Calculated properties

Ca2MgRh4As3 in P-4m2 by r²SCAN => density of electronic states g(E) within roughly 0.4 eV on either side of the Fermi level 0.491 states/eV per atom
Co3Pt2Al, (110)-oriented film, about 8 Å thick ({110} on the underlying tetragonal axes), with Mn for the outermost Al by GGA-PBEsol => electron work function 5.06 eV
MgPd3P in P21/m, (010) surface, 5.9 Å film by r2SCAN+rVV10 => electron work function 4.31 eV
beta-Ag2HgI4, neutral Hg on the Ag site (site 1 of 2), 35-atom cell by r2SCAN+D4 => total spin magnetic moment of the cell 0.999 μB, maximum local spin moment 0.336 μB
Ti5Ta in P-62m, (10-10) surface, 17.4 Å film by r2SCAN-L => density of electronic states g(E) within roughly 0.2 eV on either side of the Fermi level 1.354 states/eV per atom
Pb3CdS4 in Imm2, (100) surface, 6.1 Å film by HSE => electron affinity (EA) 4.16 eV
Ta6FeIr in Pm-3 by BEEF-vdW => average volume per atom 16.9 Å³ per atom
Na3YCl6 in R-3 by r²SCAN => elastic stiffness constant C44 13.63 GPa, Voigt-Reuss-Hill Poisson ratio ν_VRH 0.303, isotropic aggregate V_P 4.017 km/s, aggregate shear-wave velocity V_S 2.135 km/s, θ_D^el 238.6 K
Na2TlInS4 in P2/m, neutral vacant Tl site, 32-atom cell, from the pure elements by SevenNet-0+D3(BJ) (machine-learned potential) => energy of formation 3.11 eV
IrRhZnGa in F-43m by HSE => formation energy per atom -0.67 eV atom⁻¹
Cs4PtO4 in I4/m, N substituting for O, 1 in 16 by r2SCAN+D3(BJ) (remark: doubtful: it includes the strain energy of another functional's geometry) => substitutional energy 3.51 eV
Sc2SnN in P63/mmc, neutral Sn interstitial, 32-atom cell, from the pure elements by MACE-MPA-0 (machine-learned potential) (remark: doubtful) => energy of formation 4.91 eV